Simulation summary

ZrOsP in Pnma, #62 was studied in DFT-r2SCAN, where its ρ equals 11.25 g/cm^3, its energy relative to competing phases equals 11 meV/atom, its cohesive energy equals 6.76 eV/atom and its DOS at EF equals 0.53 per eV per atom.